Formula  Space group  Case  Method  Result
Pd3Te4  I41/amd  Ni substituting for Pd (4-fold site), 1 in 12  PBEsol  substitutional energy 0.37 eV
Ag3PSe4  Pmn21  (100) surface, 11.8 Å film  HSE06  EA 3.83 eV
Ni₃Cu₄  No. 160  Cu-site Ag (Ag_Cu) (site 1 of 4), 25% Ag doping  r2SCAN  lattice parameter a 2.576 Å; unit cell dimension c 43.71 Å; avg. dopant–NN distance (12 neighbors) 2.666 Å; per-atom volume change ΔV/V0 8.782 %
VMo₂CrN₄  No. 156  vanadium-site Ta (Ta_V), 1-in-4 replacement  HISS  net spin magnetization integrated over the cell 5.694 Bohr magnetons; maximum spin magnetic moment on a single atom 2.451 Bohr magnetons